Within rev-vdW-DF2 on r2SCAN+rVV10 geometries, one H2O molecule in vitreous Y$_2$Si$_2$O$_7$ (at one cell's bottleneck, in a ring of 4 Y, 3 Si and 7 O atoms, centred 1.3 Å from the nearest atom of the undisturbed glass, closest contact H to O 1.39 Å) (remark: not checked against measurements; a learned potential made the glass; bonds of the glass change; for the intact gas, which may also react with the glass; one of the path's saddles is unconfirmed, so the barrier may be too low; a lower path may be missing; the top is approximate, as no saddle converged) is found to have an activation energy of permeability (peak of the lowest-barrier path across the glass, gas-phase reference) of 1.02 eV and an overall diffusion barrier along the optimal minimum-energy path (MEP) through the glass, referenced to the lowest-energy site of 2.08 eV.